Task: estimate the r²SCAN with HSE06 band edges result for Ba on Si's site in 3C-SiC [F-43m] (in the growth that favours it most, with chemical potentials relative to the elements of -0.53 eV for Ba and -0.52 eV for Si) (remark: not converged with the cell's size; not checked against measurements).
Answer: formation energy with Fermi level at valence band top (charge +2) 7.14 eV, formation energy with Fermi level at valence band top (charge +1) 8.13 eV, formation energy with Fermi level at valence band top (charge 0) 9.59 eV, formation energy with Fermi level at valence band top (charge -1) 11.49 eV, formation energy with Fermi level at valence band top (charge -2) 14.09 eV and formation energy with Fermi level in mid gap 9.24 eV

Q: What does rev-vdW-DF2 give for Al3Ti(110), Al-terminated: cyclo[CCCCHCHCH]* → CCHCHCHCC* (remark: not checked against measurements)?
A: The reaction energy (each species adsorbed separately) is 0.57 eV.

Q: What does DFT (PBEsol) give for wurtzite GaN co-doped with Ca (8.33% of cation sites) and Ti (8.33% of cation sites) (zero pressure, single Ga40Ca4Ti4N48 SQS realization, lowest switching path found with all atoms free to move independently, 48 f.u.) (remark: not checked against measurements)?
A: The switching barrier is 85.0 meV per formula unit.

Q: What does ωB97X-D3(BJ) give for the gas-phase insertion WCl5 + SiH2 → W(SiH2Cl)Cl4?
A: The W-Cl distance (reacting bond in the first reactant) is 2.30 Å, the W-Cl Mayer bond order (reacting bond in the first reactant) is 1.10 and the Hirshfeld charge on the W in the first reactant is 0.51 e.

Q: What does scalar-relativistic MP2 give for an isolated neutral Ni–Cu atom pair (collision: head-on, energy: CM frame, electronic state: lowest found) (remark: not checked against measurements)?
A: The distance of closest approach (at 1 eV) is 1.690 Å, the distance of closest approach (at 3 eV) is 1.596 Å, the distance of closest approach (at 10 eV) is 1.411 Å and the distance of closest approach (at 100 eV) is 0.964 Å.

Q: What does DFT (r2SCAN) give for a silicon-on-nitrogen antisite paired with aluminum on the silicon site in β-N4Si3 (charge +4, Cs symmetry, local vibrational mode: the 2nd highest of 3, mostly of atoms other than the defect's Al, in a phonon gap) (remark: its lab check passed, but had no case like this)?
A: The harmonic wavenumber is 784 cm-1.

Task: estimate the LAK on r²SCAN geometries result for an O atom (bonded to 2 In and 1 Ga at 1.87 to 2.23 Å) in amorphous In-Ga-Zn oxide (In:Ga:Zn = 5:1:6) (defect-free, quenched sample 4) (remark: such values missed their lab check; a learned potential made the glass).
Answer: quadrupole coupling C_Q of ¹⁷O 4.77 MHz

Q: What does HSE06 (partly with r²SCAN force constants) + T-matrix and Boltzmann transport give for lead on the indium site in zincblende InP (+1 charge state, 1 × 10²⁰ defects per cm³, excluding phonon scattering by free carriers) (remark: the same calculation in r2SCAN missed its lab check on dopants that give free carriers)?
A: The lattice thermal conductivity at 300 K (with only the defect's mass change) is 32.0 W/(m K).